First-principles data

Within r2SCAN+rVV10 with HSE06 band edges, a F-site vacancy (V_F) in KF·2H₂O (space group Pmc2₁) (in the growth regime where the defect forms most readily) is found to have a midgap formation energy of 0.32 eV.
Te on the Bi site (Te_Bi) in smirnite (Bi₂O₂(TeO₃)) (4c site at fractional coordinates (0.12, 0.25, 0), growth optimized for forming this defect) was studied in r2SCAN+rVV10 with HSE06 band edges (remark: further charges may be stable), where its ΔEf(q = +1) with the Fermi energy at the VBM equals -1.97 eV and its ΔEf(q = -1) with the Fermi energy at the VBM equals 4.11 eV.
Within r2SCAN+U, a (100) slab of BaTm₂CoO₅ (space group Pnma) (terminated by 2 O over Tm) (remark: 4f moments left out) is found to have a local moment on the cobalt atoms nearest the surface of 2.46 μ_B.
Within r2SCAN, a (010) slab of ZrO₂ (space group Pca2₁) (terminated by O over Zr, O and O) is found to have a surface energy σ of 1.93 J/m^2. When ZrO2 (monoclinic, P21/c) is measured, the mean surface energy is 3.4 J/m² (surface enthalpy, anhydrous surface, averaged over facets, calorimetry on nanoparticles).
A random alloy of (Ba₀.₉Ca₀.₁)₂CuO₃ (space group Immm) was studied in r2SCAN, where its mean abs. μ_spin in Cu spheres equals 0.42 μ_B.
Within r2SCAN, a (110) slab of petedunnite (CaZnSi₂O₆) (space group C2/c) (terminated by O over Zn) is found to have a vertical relaxation of surface oxygen (negative towards the centre of the slab) of 0.02 angstrom.
A neutral Se-site vacancy (V_Se) in ScSiSe₃ (space group R-3) (Se-rich regime) was studied in r2SCAN+rVV10, where its formation energy equals 3.12 eV.
Within HSE06, a (110) slab of MgSc₂Se₄ spinel (terminated by half a plane of Se over half a plane of Sc, half a plane of Se and MgScSe₂, from the bulk band edges) is found to have a CBM depth below vacuum of 4.41 eV.